Formula	Space group	Theory	Result
PdZrF6	Fm-3m, no. 225	r2SCAN	mean Bader basin volume (Pd) 15.0 Å³; mean Bader basin volume (Zr) 9.9 Å³; mean Bader basin volume (F) 16.5 Å³
Ca2AlMoO6	P2_1/c, no. 14	HSE06	calculated least direct gap 1.64 eV
LaPdTl	P-62m, no. 189	r2SCAN	unscreened plasma energy of free electrons 3.24 eV; least unscreened plasma energy over polarisations 2.79 eV; lowest plasmon 10.60 eV; plasmonic quality −ε1/ε2 at 633 nm 0.18; sunlight absorbed by an opaque piece 44 %; daylight through a 10 nm film 29 %
Cu2MnV3(PO4)6	P1, no. 1	r2SCAN+U	mean Bader charge (Cu) 1.19 e; mean Bader charge (Mn) 1.99 e; mean Bader charge (V) 2.31 e; mean Bader charge (P) 3.90 e; mean Bader charge (O) -1.45 e
LaNi4As3	P4/mmm, no. 123	r2SCAN	band centre from the Fermi level (filled shells, As 4s) -12.07 eV; electrons per atom (filled shells, As 4p) 3.8; band centre from the Fermi level (filled shells, As 4p) -4.45 eV
ScCrPt4Ga2	P4/mmm	r2SCAN	electrons per atom (filled shells, Ga 4s) 1.2; band centre from the Fermi level (filled shells, Ga 4s) -7.64 eV; electrons per atom (filled shells, Ga 4p) 2.4; band centre from the Fermi level (filled shells, Ga 4p) -4.39 eV
Ca3Pt4Al4	I-43m, no. 217	r2SCAN	wavelength (dip in reflectance) 420 nm; reflectance (dip in reflectance) 39 %
HfZrNi10	Pmmm, no. 47	r2SCAN	magnetisation 0.24 T; spin polarisation at Fermi level -50 %
ZrNiIn	P-62m	r2SCAN	interband ε2 (3 eV) 16; interband ε2 (5 eV) 10
Hg5Te4Se	R3m, no. 160	r2SCAN+rVV10	bulk over shear modulus 3.49; longitudinal sound speed 2.80 km/s; transverse sound speed 1.27 km/s; mean sound speed 1.44 km/s; Debye temperature 133 K; minimum lattice thermal conductivity 0.29 W/(m K)
Y2FeZn	P4/mmm, no. 123	r2SCAN	wavelength (dip in reflectance) 570 nm; reflectance (dip in reflectance) 37 %
BaRhBN	P4/nmm, no. 129	r2SCAN	mean Bader basin volume (Ba) 23.6 Å³; mean Bader basin volume (Rh) 17.7 Å³; mean Bader basin volume (B) 5.7 Å³; mean Bader basin volume (N) 16.7 Å³